DFT results

A two-dimensional crystal of Sn4SeS7 was studied in DFT-LDA (remark: doubtful), where its CBM depth below vacuum equals 5.4 eV.
The (010) surface of SnGeSeTe (R3m) (film thickness 6.3 Å) was studied in DFT (PBEsol), where its CBM depth below vacuum equals 4.2 eV.
Within HSE06@PBE, a two-dimensional crystal of Bi4Se5Te (C2/m) (1-layer) is found to have a CBM depth below vacuum of 4.7 eV.
Within DFT (PBEsol), the (010) surface of Rb2S (Pnma) (7.6 Å film) is found to have a CBM depth below vacuum of 1.4 eV.